Simulation summary

HSE06 (partly with r2SCAN force constants) + T-matrix and Boltzmann transport predicts that a Ni interstitial defect in zinc-blende SiC (+1 charge state with 1 unpaired e⁻, excluding scattering by free carriers) (remark: the same calculation in r2SCAN missed its lab check on dopants that give free carriers; the defect's scattering is probably a little low; leaves out scattering by the defect's spin or reorientation; may not be converged in the phonon mesh) has a threshold defect concentration (lowering the lattice thermal conductivity at 300 K by 10%) of 2.1e+18 cm⁻³ and a threshold defect concentration (lowering the lattice thermal conductivity at 300 K by 50%) of 5.3e+19 cm⁻³.